Calculated properties

hybrid DFT (HSE06) run on Ge (germanium), Mn interstitial, at the measured lattice, charge +1, spin 2, about C3v symmetry, nucleus: Ge with 4 Ge at 2.43 to 2.53 Å and 1 Mn at 2.88 Å, 2.88 Å from the atom with the most spin, mean of 3 alike (remark: the isotropic part lacks core polarization) finished: isotropic hyperfine coupling A_iso of the ⁷³Ge nucleus = -1.38 MHz, anisotropic ⁷³Ge hyperfine coupling constant b (A∥ = a + 2b) = 0.32 MHz
r²SCAN on HSE06 geometries run on alpha-quartz germanium dioxide [P3_121], F-Y pair (F_O–Y_Ge), charge +1, spin 1/2, about C1 symmetry, nucleus: Ge with 4 O at 1.71 to 1.77 Å, 4.03 Å from the atom with the most spin (remark: the isotropic part lacks core polarization) finished: isotropic hyperfine coupling A_iso of the ⁷³Ge nucleus = 1.92 MHz, anisotropic ⁷³Ge hyperfine coupling constant b (A∥ = a + 2b) = -0.08 MHz